Simulation summary

## tetragonal CsAuI₃ perovskite in No. 139
r²SCAN+rVV10 with independent particles and HSE06's gap results
electronic permittivity by independent particles: 11.53
spread of the onset of absorption between polarisations: 0.57 eV

## Sn₃Mo₄Te₈Cl₆ in No. 149
r²SCAN+rVV10 with independent particles and HSE06's gap results
electronic permittivity by independent particles: 9.44
spread of the onset of absorption between polarisations: 0.78 eV
limiting solar efficiency of a film 500 nm thick: 27.0 %
absorption coefficient at 589 nm: 14.27 per μm

## Ba₃Zn₂As₂O₂ in No. 166
r²SCAN with independent particles and r²SCAN's gap results
electronic permittivity by independent particles: 8.08
spread of the onset of absorption between polarisations: 0.35 eV

## tin monoxide in No. 14
r²SCAN with independent particles and HSE06's gap results
electronic permittivity by independent particles: 5.66
spread of the onset of absorption between polarisations: 0.47 eV
limiting solar efficiency of a film 500 nm thick: 12.4 %
absorption coefficient at 589 nm: 0.00 per μm

## CdTc2O8 in P-3m1
r²SCAN with independent particles and HSE06's gap results
electronic permittivity by independent particles: 3.78
Abbe number: 21.0
spread of the onset of absorption between polarisations: 0.03 eV
limiting solar efficiency of a film 500 nm thick: 0.0 %
absorption coefficient at 589 nm: 0.00 per μm

## AlSnO₃ in No. 162
r²SCAN+rVV10 with independent particles and G0W0's gap results
electronic permittivity by independent particles: 3.34

## gallium niobate in No. 12
r²SCAN with independent particles and HSE06's gap results
electronic permittivity by independent particles: 4.05
Abbe number: 33.2
spread of the onset of absorption between polarisations: 0.08 eV
absorption coefficient at 589 nm: 0.00 per μm

## Ta2Ni3Se8 in Pbam
an independent-particle absorption spectrum (r²SCAN, shifted to HSE06's gap) results
electronic permittivity by independent particles: 13.71
long-wave birefringence by independent particles: 0.154
long-wave refractive index by independent particles: 3.70
spread of the onset of absorption between polarisations: 0.06 eV
computed height of the onset of absorption above the band gap: 0.35 eV

## TiSnO₃ in No. 162
r²SCAN with independent particles and HSE06's gap results
electronic permittivity by independent particles: 3.67
Abbe number: 14.1
spread of the onset of absorption between polarisations: 0.28 eV
limiting solar efficiency of a film 500 nm thick: 0.9 %
absorption coefficient at 589 nm: 0.00 per μm

## LiBaAs in No. 187
an independent-particle absorption spectrum (r²SCAN+rVV10, shifted to HSE06's gap) results
electronic permittivity by independent particles: 8.18
long-wave birefringence by independent particles: 0.349
long-wave refractive index by independent particles: 2.86
spread of the onset of absorption between polarisations: 0.85 eV
computed height of the onset of absorption above the band gap: 0.02 eV

## alpha-zirconium nitride iodide
r²SCAN with independent particles and rev-vdW-DF2's gap results
electronic permittivity by independent particles: 6.82
spread of the onset of absorption between polarisations: 1.46 eV

## NaCuS in No. 62
r²SCAN+rVV10 with independent particles and HSE06's gap results
electronic permittivity by independent particles: 6.02
spread of the onset of absorption between polarisations: 0.32 eV
limiting solar efficiency of a film 500 nm thick: 24.8 %
absorption coefficient at 589 nm: 3.23 per μm

## Li11Ta3O9F4 in Cm
r²SCAN+rVV10 with independent particles and HSE06's gap results
electronic permittivity by independent particles: 3.98
spread of the onset of absorption between polarisations: 2.49 eV

## RbVNF3 in P4mm
an independent-particle absorption spectrum (r²SCAN, shifted to HSE06's gap) results
electronic permittivity by independent particles: 2.76
Abbe number: 36.9
spread of the onset of absorption between polarisations: 0.55 eV
computed height of the onset of absorption above the band gap: 2.15 eV

## defect chalcopyrite cadmium thiogallate in No. 82
r²SCAN with independent particles and r²SCAN's gap results
electronic permittivity by independent particles: 5.72
spread of the onset of absorption between polarisations: 0.02 eV
experimental value: electronic permittivity 6.2 (along c, 300 K)

## Li₂CuVS₄ in No. 111
an independent-particle absorption spectrum (r²SCAN+rVV10, shifted to HSE06's gap) results
electronic permittivity by independent particles: 4.87
long-wave birefringence by independent particles: 0.253
long-wave refractive index by independent particles: 2.21
spread of the onset of absorption between polarisations: 0.08 eV
computed height of the onset of absorption above the band gap: 0.53 eV

## NaAs in No. 19
an independent-particle absorption spectrum (r²SCAN, shifted to HSE06's gap) results
electronic permittivity by independent particles: 8.61
long-wave birefringence by independent particles: 0.371
long-wave refractive index by independent particles: 2.93
spread of the onset of absorption between polarisations: 0.44 eV
computed height of the onset of absorption above the band gap: 0.09 eV

## Na₂PtSe₂ in No. 36
r²SCAN+rVV10 with independent particles and r²SCAN+rVV10's gap results
electronic permittivity by independent particles: 7.67
spread of the onset of absorption between polarisations: 0.12 eV

## CsSbO₂ in No. 15
an independent-particle absorption spectrum (r²SCAN, shifted to HSE06's gap) results
electronic permittivity by independent particles: 3.50
Abbe number: 20.5
spread of the onset of absorption between polarisations: 0.74 eV
birefringence at 350 nm: 0.187
refractive index at 350 nm: 2.12
computed height of the onset of absorption above the band gap: 0.05 eV

## InSnF₃ in No. 160
r²SCAN with independent particles and HSE06's gap results
electronic permittivity by independent particles: 4.18
spread of the onset of absorption between polarisations: 0.96 eV
limiting solar efficiency of a film 500 nm thick: 14.0 %
absorption coefficient at 589 nm: 0.00 per μm

## BaYAgO₃ in No. 12
an independent-particle absorption spectrum (r²SCAN, shifted to HSE06's gap) results
electronic permittivity by independent particles: 4.46
long-wave birefringence by independent particles: 0.015
long-wave refractive index by independent particles: 2.11
spread of the onset of absorption between polarisations: 0.98 eV
computed height of the onset of absorption above the band gap: 0.28 eV

## ThTiBr₈ in No. 215
r²SCAN+rVV10 with independent particles and HSE06's gap results
electronic permittivity by independent particles: 3.20
Abbe number: 14.9
spread of the onset of absorption between polarisations: 0.00 eV
limiting solar efficiency of a film 500 nm thick: 0.4 %
absorption coefficient at 589 nm: 0.00 per μm

## Hg₄BrF in No. 107
r²SCAN+rVV10 with independent particles and HSE06's gap results
electronic permittivity by independent particles: 8.35
spread of the onset of absorption between polarisations: 0.13 eV
limiting solar efficiency of a film 500 nm thick: 24.3 %

## Cs₂Na₂BeP₂ in No. 166, gap: HSE06, wavelength: 589, thickness: 500
r²SCAN with independent particles and HSE06's gap results
electronic permittivity by independent particles: 5.17